DFT results

Sc3TiPd4 (space group I4/mmm), +2% biaxial strain in the (001) plane by DFT-PBEsol → volume 17.1 Å³ per atom